Relaxed structures from a DFT study of an adatom of Ni on the S face on free-standing monolayer WSSe (Janus 2H)

They can include metastable forms and reference structures, such as a clean host or a free molecule. Learned potentials proposed many of the starting structures, and made any amorphous part.

A slab (NiS36Se36W36), relaxed in HSE06:
109
Lattice="19.3317 0 0 -9.6658 16.7417 0 0 0 19" pbc="T T F"
Se 0 1.856 7.428
Se 3.222 1.86 7.417
Se 6.442 1.86 7.409
Se 9.666 1.86 7.405
Se 12.89 1.86 7.409
Se 16.11 1.86 7.417
Se -1.611 4.648 7.413
Se 1.611 4.648 7.413
Se 4.833 4.648 7.409
Se 8.055 4.65 7.405
Se 11.277 4.65 7.405
Se 14.499 4.648 7.409
Se -3.222 7.44 7.405
Se 0 7.438 7.406
Se 3.222 7.44 7.405
Se 6.444 7.44 7.405
Se 9.666 7.441 7.405
Se 12.888 7.44 7.405
Se -4.833 10.231 7.405
Se -1.611 10.23 7.404
Se 1.611 10.23 7.404
Se 4.833 10.231 7.405
Se 8.057 10.232 7.409
Se 11.275 10.232 7.409
Se -6.446 13.022 7.413
Se -3.224 13.022 7.407
Se 0 13.021 7.404
Se 3.224 13.022 7.407
Se 6.446 13.022 7.413
Se 9.666 13.021 7.417
Se -8.058 15.813 7.428
Se -4.835 15.812 7.413
Se -1.611 15.811 7.405
Se 1.611 15.811 7.405
Se 4.835 15.812 7.413
Se 8.058 15.813 7.428
W 0 -0.001 9.106
W 3.232 0.005 9.114
W 6.448 -0.001 9.101
W 9.666 -0.001 9.098
W 12.884 -0.001 9.101
W 16.101 0.005 9.114
W 1.621 2.795 9.114
W 4.836 2.791 9.107
W 8.056 2.79 9.1
W 11.276 2.79 9.1
W 14.496 2.791 9.107
W 17.711 2.795 9.114
W -3.223 5.583 9.101
W 0 5.582 9.105
W 3.224 5.583 9.101
W 6.445 5.581 9.1
W 9.666 5.58 9.098
W 12.887 5.581 9.1
W -4.833 8.37 9.098
W -1.611 8.371 9.098
W 1.611 8.371 9.098
W 4.833 8.37 9.098
W 8.055 8.369 9.099
W 11.277 8.369 9.099
W -6.441 11.158 9.101
W -3.221 11.16 9.098
W 0 11.161 9.097
W 3.221 11.16 9.098
W 6.442 11.158 9.101
W 9.666 11.158 9.107
W -4.831 13.95 9.105
W 4.831 13.95 9.105
W 8.055 13.94 9.114
W 11.277 13.94 9.114
W -1.61 13.951 9.098
W 1.61 13.951 9.098
S 3.229 1.864 10.639
S 6.449 1.86 10.629
S 9.666 1.859 10.625
S 12.883 1.86 10.629
S 16.103 1.864 10.639
S -1.616 4.661 10.632
S 1.616 4.661 10.632
S 4.836 4.654 10.628
S 8.056 4.651 10.625
S 11.276 4.651 10.625
S 14.496 4.654 10.629
S -3.222 7.444 10.626
S 0 7.445 10.626
S 3.223 7.444 10.626
S 6.444 7.441 10.625
S 9.666 7.439 10.625
S 12.888 7.441 10.625
S -4.83 10.228 10.626
S -1.61 10.231 10.624
S 1.61 10.231 10.624
S 4.83 10.228 10.626
S 8.053 10.226 10.628
S 11.279 10.226 10.628
S -6.436 13.011 10.632
S -3.218 13.019 10.626
S 0 13.02 10.624
S 3.218 13.019 10.626
S 6.437 13.011 10.632
S 9.666 13.013 10.639
S -4.82 15.81 10.632
S -1.607 15.81 10.626
S 1.608 15.81 10.626
S 4.821 15.81 10.632
S 0 1.919 10.679
S -8.003 15.781 10.679
S 8.004 15.781 10.679
Ni 0 -0.001 11.596

A slab (NiS36Se36W36, charge +1, net moment 1 μB), relaxed in rev-vdW-DF2:
109
Lattice="19.4273 0 0 -9.7137 16.8245 0 0 0 19" pbc="T T F"
Se 9.713 1.871 7.345
Se 8.095 4.674 7.346
Se 11.332 4.673 7.346
Se -3.24 7.478 7.345
Se 0 7.478 7.346
Se 3.24 7.479 7.345
Se 6.478 7.476 7.345
Se 9.714 7.477 7.346
Se 12.95 7.476 7.345
Se -4.857 10.279 7.345
Se -1.619 10.281 7.342
Se 1.619 10.282 7.342
Se 4.857 10.279 7.345
Se -3.237 13.085 7.346
Se 0 13.086 7.342
Se 3.237 13.085 7.346
Se -1.617 15.891 7.345
Se 1.617 15.891 7.345
Se 0 1.879 7.383
Se 3.239 1.87 7.367
Se 6.475 1.871 7.353
Se 12.952 1.871 7.353
Se 16.188 1.87 7.367
Se -1.621 4.678 7.358
Se 1.621 4.678 7.358
Se 4.858 4.672 7.353
Se 14.569 4.671 7.353
Se 8.097 10.281 7.352
Se 11.331 10.281 7.352
Se -6.472 13.081 7.358
Se 6.472 13.081 7.358
Se 9.714 13.084 7.366
Se -8.086 15.884 7.382
Se -4.851 15.889 7.358
Se 4.851 15.889 7.358
Se 8.086 15.884 7.382
W 0 0 9.074
W 3.258 0.003 9.088
W 6.485 0.001 9.068
W 9.713 0.001 9.061
W 12.942 0.001 9.068
W 16.169 0.003 9.088
W 1.632 2.82 9.088
W 4.861 2.806 9.076
W 8.097 2.806 9.064
W 11.33 2.806 9.064
W 14.566 2.806 9.076
W 17.795 2.82 9.088
W -3.243 5.616 9.067
W 0 5.616 9.071
W 3.243 5.616 9.068
W 6.479 5.609 9.064
W 9.714 5.608 9.062
W 12.949 5.609 9.064
W -4.858 8.411 9.061
W -1.62 8.414 9.06
W 1.62 8.415 9.06
W 4.858 8.411 9.061
W 8.095 8.409 9.064
W 11.332 8.409 9.064
W -6.472 11.208 9.067
W -3.236 11.214 9.06
W 0 11.216 9.058
W 3.236 11.214 9.06
W 6.472 11.208 9.067
W 9.714 11.211 9.076
W -4.85 14.016 9.071
W -1.617 14.02 9.06
W 1.616 14.02 9.06
W 4.85 14.016 9.071
W 8.088 14.001 9.088
W 11.34 14.001 9.087
S 0 1.922 10.631
S 3.25 1.876 10.623
S 6.486 1.87 10.61
S 9.714 1.87 10.605
S 12.941 1.87 10.61
S 16.177 1.876 10.623
S -1.627 4.699 10.615
S 1.627 4.699 10.615
S 4.863 4.682 10.61
S 8.097 4.675 10.605
S 11.33 4.675 10.605
S 14.564 4.682 10.61
S -3.24 7.486 10.605
S 0 7.488 10.606
S 3.24 7.486 10.605
S 6.476 7.477 10.605
S 9.714 7.474 10.605
S 12.951 7.477 10.605
S -4.851 10.276 10.605
S -1.617 10.283 10.601
S 1.617 10.283 10.601
S 4.851 10.276 10.605
S 8.091 10.272 10.61
S 11.337 10.272 10.61
S -6.458 13.066 10.615
S -3.229 13.08 10.606
S 0 13.083 10.601
S 3.228 13.08 10.606
S 6.458 13.066 10.615
S 9.714 13.071 10.623
S -8.05 15.863 10.631
S -4.831 15.883 10.615
S -1.611 15.887 10.605
S 1.611 15.887 10.605
S 4.831 15.884 10.615
S 8.049 15.863 10.632
Ni 0.002 -0.001 11.658

A slab (NiS36Se36W36), relaxed in rev-vdW-DF2:
109
Lattice="19.4273 0 0 -9.7137 16.8245 0 0 0 19" pbc="T T F"
Se 0 1.868 7.408
Se 3.238 1.87 7.399
Se 6.473 1.87 7.393
Se 9.713 1.87 7.389
Se 12.954 1.87 7.393
Se 16.189 1.869 7.399
Se -1.619 4.672 7.396
Se 1.619 4.673 7.396
Se 4.856 4.671 7.393
Se 8.094 4.673 7.39
Se 11.333 4.673 7.39
Se 14.571 4.671 7.393
Se -3.238 7.477 7.389
Se 0 7.476 7.39
Se 3.238 7.478 7.388
Se 6.477 7.477 7.389
Se 9.714 7.478 7.39
Se 12.951 7.477 7.389
Se -4.856 10.281 7.388
Se -1.619 10.281 7.387
Se 1.619 10.282 7.387
Se 4.857 10.282 7.388
Se 8.097 10.283 7.392
Se 11.331 10.283 7.392
Se -6.476 13.086 7.395
Se -3.239 13.086 7.39
Se 0 13.086 7.387
Se 3.239 13.087 7.39
Se 6.477 13.087 7.395
Se 9.714 13.086 7.398
Se -8.096 15.89 7.407
Se -4.858 15.89 7.395
Se -1.619 15.89 7.388
Se 1.619 15.89 7.389
Se 4.857 15.89 7.396
Se 8.095 15.891 7.407
W 0 0 9.099
W 3.247 0.005 9.118
W 6.48 -0.001 9.106
W 9.713 0 9.104
W 12.947 -0.001 9.107
W 16.18 0.005 9.119
W 1.628 2.81 9.118
W 4.859 2.805 9.113
W 8.095 2.805 9.106
W 11.331 2.804 9.106
W 14.568 2.805 9.113
W 17.799 2.809 9.119
W -3.239 5.612 9.107
W 0 5.611 9.11
W 3.24 5.612 9.107
W 6.477 5.609 9.106
W 9.714 5.608 9.105
W 12.951 5.608 9.106
W -4.856 8.412 9.104
W -1.619 8.413 9.103
W 1.62 8.414 9.103
W 4.857 8.412 9.103
W 8.095 8.411 9.105
W 11.333 8.411 9.105
W -6.473 11.213 9.106
W -3.237 11.215 9.103
W 0 11.216 9.102
W 3.237 11.215 9.103
W 6.474 11.213 9.106
W 9.714 11.214 9.112
W -4.855 14.019 9.109
W -1.618 14.02 9.103
W 1.618 14.02 9.104
W 4.855 14.019 9.11
W 8.095 14.01 9.118
W 11.333 14.01 9.118
S 6.48 1.869 10.649
S 9.713 1.869 10.646
S 12.947 1.869 10.65
S 4.859 4.678 10.649
S 8.096 4.674 10.647
S 11.332 4.674 10.647
S 14.568 4.677 10.65
S -3.238 7.481 10.646
S 0 7.482 10.647
S 3.239 7.482 10.646
S 6.476 7.478 10.646
S 9.714 7.477 10.646
S 12.952 7.478 10.646
S -4.853 10.279 10.646
S -1.618 10.282 10.645
S 1.618 10.282 10.645
S 4.854 10.279 10.646
S 8.093 10.278 10.649
S 11.335 10.278 10.649
S -3.234 13.083 10.646
S 0 13.084 10.645
S 3.234 13.083 10.647
S -1.616 15.888 10.646
S 1.615 15.888 10.647
S 0 1.93 10.699
S 3.243 1.872 10.658
S 16.184 1.872 10.659
S -1.624 4.685 10.653
S 1.624 4.685 10.653
S -6.468 13.075 10.652
S 6.468 13.075 10.652
S 9.714 13.08 10.658
S -8.041 15.859 10.699
S -4.844 15.888 10.652
S 4.844 15.888 10.653
S 8.041 15.859 10.699
Ni -9.711 16.822 11.613
